Calculated properties

| Crystal | System | Theory | Remark | E_seg^surf for solute left on SiC after separation (reference: substitutional site in bulk Al3Sc, negative if bound) [eV] |
|---|---|---|---|---|
| Cl-for-Sc substitution at the Al3Sc(111)‖3C-SiC(111) (Si-terminated) coincidence interface | 1 solute per 1.16 nm², 4:13 surface unit cell match, twist angle 13.9°, SiC strain 4.1% and 4.1% | r²SCAN | not checked against measurements; an idealized interface, with no sites tried inside the SiC; the conductor would break within itself first; includes a transfer of charge that parted faces wouldn't have | -4.01 |